Computed values

crystal  system  theory  remark  rise of the departing fragment (at 153.32 fs) [Å]  rise of the departing fragment (at 189.13 fs) [Å]  rise of the departing fragment (at 228.13 fs) [Å]  rise of the departing fragment (at 272.27 fs) [Å]
initially bare monoclinic HfO2(-111), then modified (O replaced by 2 F: 5.3 per nm²)  recoil ejection of HfF4 from the surface, kick along the outward normal to the group HfF4 as a whole with ligands that it shared with its neighbours, which has 3 Hf-O, 1 Hf-F and 4 F-Hf bonds to the surface and whose Hf lies 1.86 Å below the highest atom, 1.31 nm² cell at 0 K, one trajectory after a recoil of 15.76 eV, the departing fragment being the kicked atoms with any ligands that hung on them, less any that have broken away  r2SCAN molecular dynamics  may be off, as the trajectory didn't conserve energy well  3.51  4.03  4.52  5.03